Calculated properties

RPBE against the same structure run on LiAlH4 (I41/a), compare: structure finished: DFT-RPBE total energy minus that of the lower structure reported for this attempt = 24 meV per atom
RPBE against the same structure run on calcium metaborate-I, compare: structure finished: DFT-RPBE total energy minus that of the lower structure reported for this attempt = -9 meV per atom